Q: What does RPBE//r2SCAN+rVV10 give for the reaction 2 N(surface) + 3 H2O(g) → 3 O(surface) + 2 NH3(g) on rearranged form of bare β-Si3N4(0001), after replacing 2 N by 3 O at 2.7 places per nm² (1.50 nm² cell) (remark: not checked against measurements; a rebuilt layer, which a real surface needn't reach; its edge-sharing tetrahedra may be unusually reactive)?
A: The mean energy change of the reaction on going from 2.0 nm⁻² to this coverage is -5.14 eV.

Task: estimate the RPBE//r2SCAN+rVV10 result for the reaction O(surface) + Cl2(g) → 2 Cl(surface) + 1/2 O2(g) on clean SrO-terminated tetragonal SrTiO₃(001) surface after substitution of 0.8 O nm⁻² by 2 Cl each (lateral cell area of 1.21 nm²) (remark: not checked against measurements).
Answer: average reaction energy from zero to this coverage -2.79 eV

Task: estimate the rev-vdW-DF2//r2SCAN+rVV10 result for the reaction O(surface) + 1/2 S2(g) → S(surface) + 1/2 O2(g) on initially bare α-Al2O3(1-102), after replacing 8.2 O per nm² by S (1.22 nm² cell) (remark: not checked against measurements; a rebuilt layer, which a real surface needn't reach).
Answer: average reaction energy from zero to this coverage 2.35 eV

Q: What does rev-vdW-DF2//r2SCAN+rVV10 give for the reaction H(g) → H(surface) on cubic-phase TaN (100) surface, bare before adsorption, with 1.3 × 10¹⁴ H atoms/cm² adsorbed (lateral cell area of 0.77 nm²) (remark: not checked against measurements; the starting surface has a lower form)?
A: The average reaction energy from zero to this coverage is -2.77 eV.

Q: What does RPBE//r2SCAN+rVV10 give for the reaction H2O(g) → O(surface) + H2(g) on initially bare GaAs(110), after adsorbing 17.7 O per nm² (1.35 nm² cell) (remark: r2SCAN+rVV10 missed its lab check on metals; a rebuilt layer, which a real surface needn't reach)?
A: The average reaction energy from zero to this coverage is 0.38 eV.

Task: estimate the HSE06//r2SCAN+rVV10 result for the reaction 1/2 O2(g) → O(surface) on 4H-SiC(112̄0) with 29.8 O per nm² adsorbed onto the initially bare surface (lateral cell area of 1.07 nm²) (remark: r2SCAN+rVV10 missed its lab check on metals; a rebuilt layer, which a real surface needn't reach).
Answer: average reaction energy from zero to this coverage -3.37 eV and mean energy change of the reaction on going from 22.4 nm⁻² to this coverage -3.05 eV

Q: What does rev-vdW-DF2//r2SCAN+rVV10 give for the reaction OH(surface) + HCl(g) → Cl(surface) + H2O(g) on OH-terminated Si(111) (one OH per top Si) with 5.2 OH per nm² replaced by Cl (lateral cell area of 1.15 nm²) (remark: r2SCAN+rVV10 missed its lab check on metals)?
A: The average reaction energy from zero to this coverage is -0.17 eV and the mean energy change of the reaction on going from 2.6 nm⁻² to this coverage is -0.14 eV.

Q: What does r2SCAN+rVV10 give for the reaction H(g) → H(surface) on H-covered Nb(110) at a coverage of 4.3 H atoms/nm², starting from the clean surface (lateral cell area of 0.92 nm²) (remark: this method missed its lab check)?
A: The average reaction energy from zero to this coverage is -3.43 eV.

Q: What does RPBE//r2SCAN+rVV10 give for the reaction HBr(g) → Br(surface) + 1/2 H2(g) on initially bare Ir(100), after adsorbing 0.9 Br per nm² (1.18 nm² cell) (remark: r2SCAN+rVV10 missed its lab check)?
A: The average reaction energy from zero to this coverage is -0.99 eV.

Q: What does RPBE//r2SCAN+rVV10 give for the reaction Cl(g) → Cl(surface) on Cl-covered Ru(101̄0) at a coverage of 17.4 Cl atoms/nm², starting from the clean surface (lateral cell area of 0.92 nm²) (remark: r2SCAN+rVV10 missed its lab check; a rebuilt layer, which a real surface needn't reach; its electronic state is in doubt; r2SCAN+rVV10's magnetism here may be an artefact)?
A: The average reaction energy from zero to this coverage is -2.28 eV.

Task: estimate the HSE06//r2SCAN+rVV10 result for the reaction HCl(g) → HCl(surface, split or whole) on Ge(111) terminated with 1 ML H (one per top Ge atom) and loaded with 2.4 HCl/nm² (lateral cell area of 1.25 nm²) (remark: r2SCAN+rVV10 missed its lab check on metals; a rebuilt layer, which a real surface needn't reach).
Answer: average reaction energy from zero to this coverage -0.05 eV and mean energy change of the reaction on going from 1.6 nm⁻² to this coverage -0.21 eV

Q: What does r2SCAN+rVV10 give for the reaction 1/2 H2(g) → H(surface) on H-covered Au(100) at a coverage of 3.0 H atoms/nm², starting from the clean surface (lateral cell area of 1.34 nm²) (remark: this method missed its lab check)?
A: The average reaction energy from zero to this coverage is -0.02 eV and the mean energy change of the reaction on going from 0.7 nm⁻² to this coverage is -0.03 eV.

Q: What does rev-vdW-DF2//r2SCAN+rVV10 give for the reaction S(g) → S(surface) on S adsorbed on clean ZrN(100), coverage 14.3 nm⁻² (lateral cell area of 0.84 nm²) (remark: not checked against measurements; a rebuilt layer, which a real surface needn't reach; its electronic state is in doubt; the slab may be too thin)?
A: The average reaction energy from zero to this coverage is -3.96 eV.

Task: estimate the rev-vdW-DF2//r2SCAN+rVV10 result for the reaction 1/2 S2(g) → S(surface) on NiSi(010) (Pnma, b < a and b < c) with 0.9 S atoms per nm² adsorbed on the clean surface (lateral cell area of 1.13 nm²) (remark: not checked against measurements; a rebuilt layer, which a real surface needn't reach; the starting surface has a lower form).
Answer: average reaction energy from zero to this coverage -2.65 eV

Q: What does HSE06//r2SCAN+rVV10 give for the reaction HF(g) → HF(surface, split or whole) on α-quartz SiO2(10-10) with 7.6 vicinal silanols per nm², after adsorbing 6.1 HF per nm² (1.31 nm² cell) (remark: not checked against measurements)?
A: The average reaction energy from zero to this coverage is -0.67 eV and the mean energy change of the reaction on going from 4.6 nm⁻² to this coverage is -0.58 eV.

Task: estimate the HSE06//r2SCAN+rVV10 result for the reaction O(surface) + 2 HF(g) → 2 F(surface) + H2O(g) on initially bare anatase TiO2(001), after replacing 10.9 O per nm² by 2 F each (1.28 nm² cell) (remark: not checked against measurements; a rebuilt layer, which a real surface needn't reach; the starting surface has a lower form).
Answer: average reaction energy from zero to this coverage -1.33 eV and mean energy change of the reaction on going from 7.0 nm⁻² to this coverage -0.64 eV

Q: What does RPBE//r2SCAN+rVV10 give for the reaction Br(g) → Br(surface) on clean CoSi₂(111) (Si-Co-Si trilayer at the surface) after uptake of 16.4 Br/nm² (lateral cell area of 1.10 nm²) (remark: not checked against measurements; a rebuilt layer, which a real surface needn't reach; r2SCAN+rVV10's magnetism here may be an artefact)?
A: The average reaction energy from zero to this coverage is -1.82 eV.

Q: What does HSE06//r2SCAN+rVV10 give for the reaction N(surface) + 3/2 F2(g) → 3 F(surface) + 1/2 N2(g) on initially clean (101̄0) surface of GaN after 6.1 N per nm² have each been replaced by 3 F (lateral cell area of 0.99 nm²) (remark: not checked against measurements; a rebuilt layer, which a real surface needn't reach)?
A: The average reaction energy from zero to this coverage is -10.44 eV.

Q: What does RPBE//r2SCAN+rVV10 give for the reaction 1/2 S2(g) → S(surface) on S adsorbed on clean TiN(100), coverage 5.6 nm⁻² (lateral cell area of 0.71 nm²) (remark: not checked against measurements; a rebuilt layer, which a real surface needn't reach)?
A: The average reaction energy from zero to this coverage is -0.96 eV and the mean energy change of the reaction on going from 2.8 nm⁻² to this coverage is -0.82 eV.

Q: What does r2SCAN+rVV10 give for the reaction HCl(g) → Cl(surface) + 1/2 H2(g) on clean Si₀.₅Ge₀.₅(100)-p(2×2) with asymmetric dimers after uptake of 3.3 Cl/nm² (lateral cell area of 1.23 nm²) (remark: this method missed its lab check on metals; one random arrangement of the alloy)?
A: The average reaction energy from zero to this coverage is -1.66 eV.

Q: What does r2SCAN+rVV10 give for the reaction HCl(g) → HCl(surface, split or whole) on initially bare hexagonal La2O3(0001), after adsorbing 5.8 HCl per nm² (1.20 nm² cell) (remark: not checked against measurements; a rebuilt layer, which a real surface needn't reach)?
A: The average reaction energy from zero to this coverage is -2.26 eV and the mean energy change of the reaction on going from 3.3 nm⁻² to this coverage is -2.14 eV.

Task: estimate the rev-vdW-DF2//r2SCAN+rVV10 result for the reaction O(surface) + Br2(g) → 2 Br(surface) + 1/2 O2(g) on previously adsorbate-free (110) face of rutile-structure SnO₂ in which 2 bromine atoms take the place of each of 0.8 oxygen atoms per nm² (lateral cell area of 1.29 nm²) (remark: not checked against measurements; sensitive to the slab's thickness).
Answer: average reaction energy from zero to this coverage -0.68 eV

Q: What does RPBE//r2SCAN+rVV10 give for the reaction O(surface) + 2 HBr(g) → 2 Br(surface) + H2O(g) on initially bare bixbyite Y2O3(111), after replacing 6.2 O per nm² by 2 Br each (1.94 nm² cell) (remark: not checked against measurements; a rebuilt layer, which a real surface needn't reach)?
A: The average reaction energy from zero to this coverage is -1.15 eV and the mean energy change of the reaction on going from 4.6 nm⁻² to this coverage is 0.04 eV.

Task: estimate the r2SCAN+rVV10 result for the reaction HF(g) → HF(surface, split or whole) on fluorinated MgO(111), with 13.1 bridging F per nm², after adsorbing 1.1 HF per nm² (0.92 nm² cell) (remark: not checked against measurements).
Answer: average reaction energy from zero to this coverage -0.16 eV